When interstitial Pd in GaAl7N8 [Cm] (an ordered alloy, with the pure elements as reservoirs) is calculated with HSE06 (remark: a lower state may be missing; not converged with the cell's size; a hybrid suits this metal reservoir poorly; not checked against measurements), the defect formation energy with E_F halfway between the VBM and CBM is 6.57 eV, the favoured charge state with the Fermi energy at the middle of the band gap is 0.00 e and the formation energy at the VBM for charge state 0 is 6.57 eV.
When F on the Se site in rhombohedral Bi₂Se₃ (Wyckoff position 6c, 3-fold coordinated by Bi, mean distance 2.85 Å, elemental reservoirs) is calculated with HSE06 (remark: not checked against measurements), the defect formation energy with E_F halfway between the VBM and CBM is -2.28 eV, the favoured charge state with the Fermi energy at the middle of the band gap is 1 e and the formation energy at the VBM for charge state +1 is -2.70 eV.
When Pd on the Ge site in alpha-GeSe [No. 62] (atoms exchanged with reservoirs of the pure elements) is calculated with r2SCAN+rVV10 with HSE06 band edges (remark: not checked against measurements), the defect formation energy with E_F halfway between the VBM and CBM is 0.58 eV and the favoured charge state with the Fermi energy at the middle of the band gap is -1 e.
We ran r2SCAN with HSE06 band edges on Mg on the Al site in InAl₃P₄ [No. 215] (chemically ordered alloy, elemental reservoirs (Δμ_i = 0 for all species)) (remark: not checked against measurements) and found that its defect formation energy with E_F halfway between the VBM and CBM is 0.54 eV and its favoured charge state with the Fermi energy at the middle of the band gap is -1 e.
We ran HSE06 on Rh on the Hf site in HfZrO₄ [No. 65] (atoms exchanged with reservoirs of the pure elements) (remark: a hybrid suits this metal reservoir poorly; not checked against measurements) and found that its defect formation energy with E_F halfway between the VBM and CBM is 8.40 eV, its favoured charge state with the Fermi energy at the middle of the band gap is -1 e, its formation energy at the VBM for charge state +1 is 8.38 eV, its formation energy at the VBM for charge state 0 is 9.36 eV, its formation energy at the VBM for charge state -1 is 11.08 eV and its formation energy at the VBM for charge state -2 is 14.95 eV.
We ran r2SCAN with HSE06 band edges on Rh on the Cd site in zinc-blende CdS (atoms exchanged with reservoirs of the pure elements) (remark: not checked against measurements) and found that its defect formation energy with E_F halfway between the VBM and CBM is 2.28 eV and its favoured charge state with the Fermi energy at the middle of the band gap is 0.00 e.
When Ba on the Ti site in tetragonal PbTiO₃ [No. 99] (atoms exchanged with reservoirs of the pure elements) is calculated with r2SCAN with HSE06 band edges (remark: not converged with the cell's size; not checked against measurements), the defect formation energy with E_F halfway between the VBM and CBM is 4.74 eV and the favoured charge state with the Fermi energy at the middle of the band gap is -2 e.
We ran rev-vdW-DF2 with HSE06 band edges on As at an interstitial site in ordered inverse spinel Zn₂SnO₄ [No. 91] (atoms exchanged with reservoirs of the pure elements) (remark: a lower state may be missing; an unsure finite-size correction; not checked against measurements) and found that its defect formation energy with E_F halfway between the VBM and CBM is 1.37 eV and its favoured charge state with the Fermi energy at the middle of the band gap is 3 e.